Calculated properties

r2SCAN+D3(BJ) run on C16H11IS [#1] finished: formation energy per atom = -0.01 eV/atom
hybrid DFT (HSE06) run on ScV2 [P6/mmm], +3% biaxial strain in the (0001) plane finished: density of electronic states g(E) within roughly 0.2 eV on either side of the Fermi level = 0.559 states/eV per atom, avg. Fermi velocity vF = 3.991 10⁵ m/s, energy relative to the unstrained structure = 25.65 meV atom⁻¹, mean biaxial stress (tension positive) = 7.963 GPa
r2SCAN-L run on RhSb3Se3S5 [#8] (remark: doubtful: it includes the strain energy of another functional's geometry) finished: formation energy per atom = -0.28 eV/atom
PET-OMat-S (machine-learned potential) run on Ti2CrRh [P4/mmm] finished: C44 = 61.24 GPa, ν_VRH = 0.322, polycrystalline P-wave velocity = 5.922 km s⁻¹, polycrystalline transverse sound velocity = 3.037 km s⁻¹, Debye characteristic temperature from elastic data = 416.8 K
r2SCAN+rVV10 run on lanthanum chromium sulfide (LaCrS3) [#148] (remark: doubtful: it includes the strain energy of another functional's geometry) finished: formation energy per atom = -1.79 eV/atom
DFT (r2SCAN) run on Fe5BGe2 [#140] finished: density of electronic states g(E) within roughly 0.4 eV on either side of the Fermi level = 0.618 states/eV per atom, spin polarization near the Fermi level = -50.54 %, largest on-site spin moment = 2.461 Bohr magnetons
DFT (r2SCAN) run on Mg-Rh-Ni-Ag compound Mg4RhNi2Ag [#166] finished: mean atomic volume = 14.9 Å3/atom
rev-vdW-DF2 run on Se2I [#12] (remark: doubtful: the cell is unstable against strain in DFT) finished: K0 = 20 GPa
AM05 run on Mn-Ni compound Mn3Ni [#223] finished: density of electronic states g(E) within roughly 0.2 eV on either side of the Fermi level = 1.357 states/eV per atom
rev-vdW-DF2 run on ZnIn2Se4 [R3m], +2% biaxial strain in the (0001) plane finished: energy relative to the unstrained structure = 5.877 meV atom⁻¹, mean biaxial stress (tension positive) = 1.757 GPa
BEEF-vdW run on Ni2P [I4/mcm] finished: density of electronic states g(E) within roughly 0.2 eV on either side of the Fermi level = 0.721 states/eV per atom
DFT-PBEsol run on Sr-Cu-Sn compound SrCu4Sn2 [#140] finished: density of electronic states g(E) within roughly 0.4 eV on either side of the Fermi level = 0.287 states/eV per atom